Computed values

When the point defect Va_Al (q = 0) (next to 1 As and 3 Bi) in trigonal Al2AsBi [P3m1] (36-atom supercell, referenced to the pure elements) is calculated with PBE (remark: doubtful), the formation energy is 0.82 eV.
We ran MACE-MPA-0 (machine-learned potential) on the point defect Va_As (q = 0) in orthorhombic GaAlPAs [Pmm2] (32-atom supercell, referenced to the pure elements) and found that its formation energy is 2.96 eV.
When the point defect Va_Sn (q = 0) (next to 4 Sn) in trigonal Sn2GeSi [P3m1] (32-atom supercell, referenced to the pure elements) is calculated with r2SCAN, the formation energy is 1.15 eV.
We ran PBE+D3(BJ) on a neutral I-on-Bi antisite in demicheleite-(I) (BiSI) [Pnma] (24-atom cell, from the pure elements) and found that its formation energy is 2.55 eV.